First-principles data

Calculations on TaWGe [P3m1] with PET-OMAD-S (machine-learned potential) yield a C44 of 58.35 GPa, an isotropic Poisson ratio (VRH) of 0.339, a polycrystalline longitudinal sound velocity of 4.130 km s⁻¹, a transverse sound velocity v$_t$ of the polycrystalline aggregate of 2.040 km s⁻¹ and a Debye temperature from elastic constants of 265.4 K.